r2SCAN meta-GGA predicts that orthorhombic SrMg$_{2}$Au (Cmcm) has a Sr root mean square displacement (1D RMSD) at 0 K of 0.047 Å, a Mg root mean square displacement (1D RMSD) at 0 K of 0.064 Å and an Au root mean square displacement (1D RMSD) at 0 K of 0.038 Å.

r2SCAN meta-GGA gives aluminogermanate sodalite Na$_{4}$Al$_{3}$Ge$_{3}$O$_{12}$I a Na root mean square displacement (1D RMSD) at 0 K of 0.070 Å, an Al root mean square displacement (1D RMSD) at 0 K of 0.045 Å, a Ge root mean square displacement (1D RMSD) at 0 K of 0.037 Å, an O root mean square displacement (1D RMSD) at 0 K of 0.062 Å and an I root mean square displacement (1D RMSD) at 0 K of 0.055 Å.

r2SCAN meta-GGA gives monoclinic BiTeO$_{4}$ (C2) a Bi root mean square displacement (1D RMSD) at 0 K of 0.033 Å, a Te root mean square displacement (1D RMSD) at 0 K of 0.032 Å and an O root mean square displacement (1D RMSD) at 0 K of 0.059 Å.

r2SCAN meta-GGA predicts that tetragonal NaI$_{3}$O$_{8}$ (P$\bar{4}$) has a Na root mean square displacement (1D RMSD) at 0 K of 0.073 Å, an I root mean square displacement (1D RMSD) at 0 K of 0.038 Å and an O root mean square displacement (1D RMSD) at 0 K of 0.069 Å.

r2SCAN meta-GGA gives orthorhombic KSbClF$_{3}$ (Pbca) a K root mean square displacement (1D RMSD) at 0 K of 0.066 Å, a Sb root mean square displacement (1D RMSD) at 0 K of 0.044 Å, a Cl root mean square displacement (1D RMSD) at 0 K of 0.069 Å and a F root mean square displacement (1D RMSD) at 0 K of 0.074 Å.

r2SCAN meta-GGA gives Sr2CuTe2F2 (P-4m2) a Sr root mean square displacement (1D RMSD) at 0 K of 0.045 Å, a Cu root mean square displacement (1D RMSD) at 0 K of 0.050 Å, a Te root mean square displacement (1D RMSD) at 0 K of 0.041 Å and a F root mean square displacement (1D RMSD) at 0 K of 0.064 Å.

r2SCAN meta-GGA gives trigonal SrPdTeO$_{6}$ (P312) a Sr root mean square displacement (1D RMSD) at 0 K of 0.041 Å, a Pd root mean square displacement (1D RMSD) at 0 K of 0.030 Å, a Te root mean square displacement (1D RMSD) at 0 K of 0.030 Å and an O root mean square displacement (1D RMSD) at 0 K of 0.056 Å.

r²SCAN+rVV10 predicts that Ba2PtSe (R-3m) has a Ba root mean square displacement (1D RMSD) at 0 K of 0.041 Å, a Pt root mean square displacement (1D RMSD) at 0 K of 0.041 Å and a Se root mean square displacement (1D RMSD) at 0 K of 0.047 Å.